First-principles data

DD-PBE0 on HSE06 geometries predicts that an Al vacancy adjacent to Al-site Zn in alpha-Al2O3 (charge -1, spin 3/2, about C1 symmetry, nucleus: O with 2 Al at 1.85 to 1.91 Å and 1 Zn at 2.14 Å, 3.12 Å from the atom with the most spin) (remark: the ground state is unsure) has an a_iso(¹⁷O) of -17.8 MHz, a ¹⁷O dipolar hyperfine coupling T (A∥ = a_iso + 2T) of -40.6 MHz, a CQ(¹⁷O) of -14.7 MHz and a Voronoi spin population of the atom of 0.802 electrons.
DD-PBE0 on HSE06 geometries predicts that an interstitial H atom adjacent to Hf-site Y in ferroelectric orthorhombic HfO2 (charge +1, spin 1/2, about C1 symmetry, nucleus: O with 3 Hf at 2.06 to 2.31 Å and 1 O at 2.36 Å, 2.36 Å from the atom with the most spin) (remark: the electron may be partly the host's own) has an a_iso(¹⁷O) of -38.2 MHz, a ¹⁷O dipolar hyperfine coupling T (A∥ = a_iso + 2T) of -49.3 MHz, a CQ(¹⁷O) of -4.78 MHz and a Voronoi spin population of the atom of 0.302 electrons.